copper platinum chloride CuPtCl4 (space group #15) by HSE06 => theoretical Eg 1.62 eV
sodium neptunium osmium oxide NaNpOsO6 (space group #163) by HSE06 => theoretical Eg 1.89 eV
Y8Ge3Te4S (space group #166) by r2SCAN+rVV10 => theoretical Eg 0.00 eV
C18H33N3O5 (space group #1) by HSE06 => theoretical Eg 6.25 eV
LaRh3 (space group P63/mmc) by r2SCAN => theoretical Eg 0.00 eV [lab value: band gap 0 eV (CeNi3 type, a metal, no gap)]
ordered Sr0.5Ca0.5Au2In (space group #166) by r2SCAN => theoretical Eg 0.00 eV
Sr3In2O5F2 (space group #139) by HSE06 => theoretical Eg 3.22 eV
ordered Ba0.25Sr0.375Ca0.375 (space group #155) by r2SCAN => theoretical Eg 0.00 eV
sodium thallium molybdenum fluoride NaTl2MoF6 (space group #225) by HSE06 => theoretical Eg 2.97 eV
BaCdP (space group C2/m) by r2SCAN+rVV10 => theoretical Eg 0.61 eV
NiMn(PO4)2 (space group #146) by HSE06 => theoretical Eg 2.13 eV
potassium strontium cerium oxide K2SrCeO4 (space group #10) by r2SCAN => theoretical Eg 2.48 eV
MgSe (space group I4/m) by HSE06 => theoretical Eg 3.75 eV [lab value: MgSe (zincblende, F-43m): band gap 4.0 eV]
rubidium copper thorium selenide Rb2Cu2ThSe4 (space group #12) by HSE06 => theoretical Eg 1.60 eV
Pd8GeBi2 (space group #71) by r2SCAN => theoretical Eg 0.00 eV
K2Cr(CO3)(PO4) (space group #11) by HSE06 => theoretical Eg 4.73 eV
bismuth titanium vanadium oxide Bi6TiV2O16 (space group #5) by HSE06 => theoretical Eg 3.47 eV
Mg2ZrO4 (space group C2/m) by GW (G0W0 from r2SCAN) => theoretical Eg 6.59 eV
Hf3FeZn2 intermetallic (space group #65) by r2SCAN => theoretical Eg 0.00 eV
Fe6RhIr3 intermetallic (space group #11) by r2SCAN => theoretical Eg 0.00 eV
copper fluoride CuF3 (space group #182) by HSE06 => theoretical Eg 3.56 eV
Sr3AsN (space group #221) by r2SCAN+rVV10 => theoretical Eg 0.73 eV
Sc(H2PO4)3 (space group #161) by HSE06 => theoretical Eg 7.35 eV
C6H10Cu4I4N8S2 (space group #2) by HSE06 => theoretical Eg 3.08 eV
Pb(AsF6)F (space group #2) by HSE06 => theoretical Eg 6.03 eV
Nb3Fe7CoAl (space group P3m1) by r2SCAN => theoretical Eg 0.00 eV
C9H4Cl6O4 (space group P21) by HSE06 => theoretical Eg 4.94 eV
C14H16O8S (space group #4) by HSE06 => theoretical Eg 5.02 eV
LiCrHfSe4 (space group P2/m) by HSE06 => theoretical Eg 1.41 eV
Ge2SiAs3 (space group #12) by HSE06 => theoretical Eg 1.10 eV
Pb2ZnSi2O7 (space group P-421m) by HSE06 => theoretical Eg 4.17 eV
thallium gadolinium molybdenum oxide TlGdMo2O8 (space group #164) by HSE06 => theoretical Eg 4.99 eV